Task: estimate the PET-OMat-S (machine-learned potential) result for Ca4CdAs (P4/mmm) (remark: without LO-TO splitting).
Answer: highest-frequency Γ mode without LO–TO splitting 180 cm-1

Task: estimate the LDA result for SnB2TiS6 (R-3) (+1% (0001) biaxial strain) (remark: without LO-TO splitting).
Answer: highest-frequency Γ mode without LO–TO splitting 824 cm-1

Q: What does SevenNet-l3i5 (machine-learned potential) give for V2AgPd5 (I4/mmm) (remark: not the ground state; without LO-TO splitting)?
A: The highest-frequency Γ mode without LO–TO splitting is 243 cm-1.

Q: What does HISS give for In2TaAsO8 (Cmmm) (remark: without LO-TO splitting)?
A: The highest-frequency Γ mode without LO–TO splitting is 874 cm-1.

Q: What does HSE06 give for Sc2ZrNbGe2 (P-4m2) (remark: without LO-TO splitting)?
A: The highest-frequency Γ mode without LO–TO splitting is 286 cm-1.

Q: What does r2SCAN give for Pd2AuSn2 (P-3m1) (remark: without LO-TO splitting)?
A: The highest-frequency Γ mode without LO–TO splitting is 171 cm-1.

Task: estimate the PBEsol result for CaRu2SiGe (I4mm) (remark: without LO-TO splitting).
Answer: highest-frequency Γ mode without LO–TO splitting 398 cm-1

Task: estimate the PBEsol result for CaMg5Se6 (C2/m) (-0.5% (100) biaxial strain) (remark: without LO-TO splitting).
Answer: highest-frequency Γ mode without LO–TO splitting 316 cm-1

Task: estimate the PET-OMat-S (machine-learned potential) result for NaAg2TlCl6 (R3) (remark: without LO-TO splitting).
Answer: highest-frequency Γ mode without LO–TO splitting 219 cm-1

Task: estimate the r²SCAN+rVV10 result for GeBi4Te7 (P-3m1) (+4.5% shear deformation between [1-100] and [0001]) (remark: without LO-TO splitting).
Answer: highest-frequency Γ mode without LO–TO splitting 153 cm-1

Q: What does PBEsol give for Sc2GeO5 (Cmc2_1) (lattice parameters set to Sc2SiO5 values) (remark: without LO-TO splitting)?
A: The highest-frequency Γ mode without LO–TO splitting is 885 cm-1.

Q: What does PET-OMat-S (machine-learned potential) give for HfCuSi2 (P4/nmm) (+2.4% (001) biaxial strain) (remark: without LO-TO splitting)?
A: The highest-frequency Γ mode without LO–TO splitting is 328 cm-1.

Q: What does PET-MAD-S 1.6 (machine-learned potential) give for Rb2Au6Se3S (Cm) (remark: without LO-TO splitting)?
A: The highest-frequency Γ mode without LO–TO splitting is 327 cm-1.

Task: estimate the r2SCAN result for ZrIn3 (I4/mmm) (-1.2% (001) biaxial strain) (remark: without LO-TO splitting).
Answer: highest-frequency Γ mode without LO–TO splitting 196 cm-1

Q: What does r2SCAN give for Si2SnGe (Cc) (ε = +2% along [001], all other strain components zero) (remark: without LO-TO splitting)?
A: The highest-frequency Γ mode without LO–TO splitting is 464 cm-1.

Task: estimate the r2SCAN result for L12 Mn3Pt (ε_[110] = -1.2%, uniaxial) (remark: doubtful: the cells may differ in a second way, such as a distortion that only some of them made, so their differences needn't come from the stated change; without LO-TO splitting).
Answer: highest-frequency Γ mode without LO–TO splitting 274 cm-1